Calculated properties

Within SevenNet-0 (machine-learned potential), V(Ag)^{×} in Ga6AgBa in P4/mmm (32-site supercell, all Δμ = 0 relative to the elemental phases) is found to have an energy of formation of 0.4 eV. V(Sb)^{×} (site 2 of 3) in ScSb3Se4Te2 in P1 (30-site supercell, all Δμ = 0 relative to the elemental phases) was studied in r2SCAN+D3(BJ), where its energy of formation equals 2.3 eV. Within DFT (r2SCAN), a (001)-oriented surface of GaCoGe in P4/nmm (10.9 Å thick film) (remark: doubtful) is found to have a spin polarization near E_F of 35.12 %. Within SevenNet-l3i5 (machine-learned potential), Be3MnSe4 in P-43m (remark: not the ground state) is found to have an atomic volume of 20 A^3/atom. Within hybrid DFT (HSE06), Ge substituting for Ga in YCu3Ga2 in P63/mmc (1 in 12) is found to have a DOS within ~0.4 eV of E_F of 0.353 states/eV per atom. Within SevenNet-0 (machine-learned potential), a (101)-oriented surface of ordered In0.5Ga0.5Te in I4/mcm (5.2 Å thick film) is found to have a surface energy of 0.1 J/m^2. Within rMS-RPBEl, Ir3Ru in R-3m is found to have a DOS within ~0.2 eV of E_F of 0.898 states/eV per atom and a Fermi velocity averaged over the Fermi surface of 6.580 10⁵ m/s. Within HISS+SOC, a (001)-oriented surface of BiLi9Sb2 in Immm (6.9 Å thick film) is found to have an electron affinity of 3.3 eV. Within DFT (r2SCAN), a (010)-oriented surface of Sn4Co in Ccce (5.7 Å thick film) (remark: doubtful: this method may have relaxed the cell to another structure than the given one) is found to have a DOS within ~0.2 eV of E_F of 0.540 states/eV per atom. Within hybrid DFT (HSE06), a (101)-oriented surface of WV8 in I4/mmm (5.7 Å thick film) is found to have a calculated band gap of 0.0 eV. Within DFT-PBEsol, NiCuSr2GeSi in Pmm2 (remark: doubtful: it relaxed to a cell whose proportions differ from the given one's by over 8%) is found to have an atomic volume of 22 A^3/atom. Within rev-vdW-DF2, a thin film exposing the (100) face of GaAuCa (approximately 8 Å thick, indexed in the ordered unit cell, with Ba on the outermost Ca sites) is found to have a DOS within ~0.2 eV of E_F of 0.601 states/eV per atom. V(Lu)^{×} (20-fold site) in Fe4LuB in P6/mmm (36-site supercell, all Δμ = 0 relative to the elemental phases) was studied in MACE-MPA-0 (machine-learned potential), where its energy of formation equals 3.9 eV. Within PBEsol+DMFT, Co2CrMnGe2 in C2/m is found to have a highest long-lived on-site d-electron moment in the paramagnetic (PM) phase of 3.197 μB and a largest instantaneous d-electron local moment of 3.425 μB. Co2Mo2W in I4mm was studied in DFT (r2SCAN), where its calculated band gap equals 0.0 eV. Within DFT-PBEsol, the (110) surface of YScRhPt in P4mm (7.0 Å film) is found to have an E_vac − E_F of 3.7 eV. Within DFT (r2SCAN), the (010) surface of In2Ga3As3Sb2 in Cm (4.2 Å film) is found to have a calculated band gap of 1.5 eV. Within hybrid DFT (HSE06), a thin film exposing the (10-10) face of SnMn3 (thickness ≈ 9 Å, Pt substituted for the outermost Sn) (remark: doubtful: the result may owe much to the strain of another method's geometry) is found to have an E_vac − E_F of 4.4 eV. Hg2Ag3LiSi2Se8 in P1 was studied in DFT-PBEsol, where its calculated band gap equals 0.2 eV. Within RS-DDH, TiN3Cl3 in P-1 is found to have a calculated largest E_g near the Fermi energy of 4.499 eV and a calculated ε(lowest unoccupied) − ε(highest occupied) of 4.499 eV. A (110)-oriented surface of antifluorite Li2O (14.6 Å thick film) was studied in PBEsol+D3(BJ), where its calculated band gap equals 3.6 eV. In experiments on bulk Li2O (Fm-3m), the band gap is 8.0 eV (single crystal). Within DFT-PBEsol, a neutral In vacancy (site 1 of 2) in CsTlIn2I4 in P2/m (32-atom cell) is found to have a largest single-site spin moment (m_max) of 0.076 μB. Within DFT (LDA), Zn(Ni) in Heusler AlNi2Sc (1 out of 16) is found to have a DOS within ~0.4 eV of E_F of 0.611 states/eV per atom. Within vdW-DF2, a nanosheet of RhPCl2 in P3m1 (3L) (remark: doubtful) is found to have a valence band maximum below the vacuum level of 7.5 eV. Within DFT (r2SCAN), Cd(In) in In2RhMg6 in P31m (1 out of 12) is found to have a unit-cell parameter a of 8.132 Å, a c-axis lattice parameter of 3.244 Å, an avg. dopant–NN distance (11 neighbors) of 3.088 Å and an atomic volume change ΔΩ/Ω_0 of -0.273 %. A (110)-oriented surface of VTiTa3C5 in I4mm (8.7 Å thick film) was studied in OFR2, where its E_vac − E_F equals 3.6 eV. Within SevenNet-l3i5 (machine-learned potential), the (010) surface of InAlBSb3 in Cm (4.2 Å film) is found to have a surface energy of 0.3 J/m^2. Ga2InBaGe in C2 was studied in DFT (r2SCAN) (remark: doubtful: it includes the strain energy of another functional's geometry), where its ΔE_f equals -0.4 eV/atom. Within MACE-MPA-0 (machine-learned potential), InKGe2O6 in C2/c is found to have a ΔE_f of -1.9 eV/atom. The (010) surface of MgCoAs in Pnma (5.9 Å film) was studied in hybrid DFT (HSE06) (remark: doubtful: it includes the strain energy of another functional's geometry), where its surface energy equals 1.3 J/m^2. W5NbTa2 in I4/mmm was studied in DFT-PBEsol, where its DOS within ~0.2 eV of E_F equals 0.433 states/eV per atom, its Hill-averaged shear modulus G_H equals 117.9 GPa, its VRH-averaged elastic modulus E equals 309.7 GPa, its elastic constant C11 equals 425.9 GPa, its elastic constant C12 equals 214.7 GPa and its elastic constant C13 equals 189.2 GPa. Within TM, the (10-10) surface of Au in Fm-3m (11.1 Å film) is found to have an E_vac − E_F of 5.0 eV. Experiment gives Au (Fm-3m) a work function of 5.1 eV (photoelectric).